DFT results

| Formula | Space group | Functional | ωp,intra [eV] |
|---|---|---|---|
| InSn4Bi4Sb3 (indium tin bismuth antimonide) | No. 156 | r2SCAN+rVV10, from the optical spectrum | 4.15 |
| In-Ga compound In3Ga4 | No. 57 | r2SCAN, from the optical spectrum | 6.00 |